α-cristobalite SiO2(101) with 4.9 single silanols per nm², band of the O-H stretch of weakly hydrogen-bonded OH bonded to Si (the lower in wavenumber of 2 such; 4 modes per cell) at the reacting site before the step O-H* + HfCp2Cl2 → O-Hf(C5H5)2Cl* + HCl, 1.6 nm² cell by PBEsol => bond length averaged over the stretching bonds 0.985 Å